Simulation summary

## enargite-type Cu3PS4
a calculation of effective masses (r²SCAN on HSE06's structure, without spin-orbit coupling) results
electron density-of-states effective mass: 1.78 mₑ
density of states effective mass of holes m_dh: 1.29 mₑ
mean hole effective mass m_h*: 1.09 mₑ
minimum energy separation to the next conduction band for states near the CBM: 0.00 eV
lightest principal electron mass: 0.39 mₑ
effective electron mass m_n* in the direction of largest mass: 2.69 mₑ

## Zn4SrO5 (P6_3mc)
r2SCAN results
electron density-of-states effective mass: 0.26 mₑ
density of states effective mass of holes m_dh: 4.03 mₑ
minimum energy separation to the next conduction band for states near the CBM: 0.08 eV
lightest principal electron mass: 0.23 mₑ
effective electron mass m_n* in the direction of largest mass: 0.36 mₑ
abs(E_c↑ − E_c↓): 0.00 eV